Calculated properties

compound	space group	case	theory	result	measured
scandium yttrium aluminum nitride (Sc2YAlN4)	P4/mmm, No. 123	cell parameters taken from Sc2InAlN4	PBEsol0	theoretical band gap 1.68 eV	-
Na2SO	P31m, No. 157	-1% equibiaxial strain in (0001)	MACE-MPA-0 (machine-learned potential)	average volume per atom 17.7 Å³ per atom	-
WZ InAs	-	+1% equibiaxial strain in (0001)	GGA-PBE	elastic strain energy 1.874 meV per atom; average in-plane stress (tensile positive) 1.034 GPa	-
CdSnP2	R3m	-0.75% uniaxial strain along [0001]	GGA-PBEsol	lattice parameter along the a axis 4.174 Å; unit-cell parameter c 20.06 Å; ρ_calc 4.824 g/cm3; avg. NN distance rNN 2.497 Å; smallest first-neighbour distance of cadmium 2.484 Å; maximum first-shell Cd–neighbour separation r_max 2.615 Å	unstrained CdSnP2 (chalcopyrite, I-42d): density 4.86 g/cm³ (from lattice constants)